DFT results

[GGA-PBEsol] Cr₂Co₃Cu [P4/mmm]: enthalpy of formation = 0.08 eV per atom
[r²SCAN] Hf₅Mn₄Cu [P4/mmm] (remark: doubtful): enthalpy of formation = -0.05 eV per atom
[PET-OMat-S (machine-learned potential)] Nb₄Ge₃ [I4/mmm]: enthalpy of formation = -0.27 eV per atom
[GGA-PBEsol] Sc₂MnCo₃ [Cmmm]: enthalpy of formation = -0.20 eV per atom
[RPA@PBEsol] VMn₂Si [P4/mmm] (remark: doubtful: it includes the strain energy of another functional's geometry): enthalpy of formation = -0.39 eV per atom
[r²SCAN] Sc₃Ni [Cmcm]: enthalpy of formation = -0.26 eV per atom
[MACE-MPA-0 (machine-learned potential)] WNi4Al [F-43m]: enthalpy of formation = -0.08 eV per atom
[PET-OMat-S (machine-learned potential)] UAsSb [P4/nmm]: enthalpy of formation = -0.51 eV per atom